* 2H-WSe2 (space group P63/mmc), Ru on W's site: DD-RSH-CAM shortest Ru–Se bond length, q = +1 2.45 angstrom, Ru displacement from the ideal lattice site, charge state +1 0.16 angstrom, shortest Ru–Se bond length, q = 0 2.42 angstrom, Ru displacement from the ideal lattice site, charge state 0 0.30 angstrom, shortest Ru–Se bond length, q = -1 2.43 angstrom, Ru displacement from the ideal lattice site, charge state -1 0.30 angstrom
* monoclinic As2Se3 (space group P21/c, No. 14), Ru(As) center, on the 4e site with 3 Se neighbours at a mean 2.42 Å: DD-RSH-CAM (remark: this charge state isn't settled) shortest Ru–Se bond length, q = -3 2.40 angstrom, Ru displacement from the ideal lattice site, charge state -3 0.18 angstrom
* Ru_Pt defect in a free-standing 1T-PtSe2 monolayer: HSE06 (remark: such sites, shapes and spins missed their lab check) nearest-neighbor Ru–Se distance in charge state +1 2.38 angstrom, Bader (QTAIM) charge of the Ru atom, q = +1 0.54 e, net spin polarization N_↑ − N_↓ in the 0 charge state 2 Bohr magnetons, nearest-neighbor Ru–Se distance in charge state 0 2.45 angstrom, Bader (QTAIM) charge of the Ru atom, q = 0 0.69 e, net spin polarization N_↑ − N_↓ in the -1 charge state 1 Bohr magnetons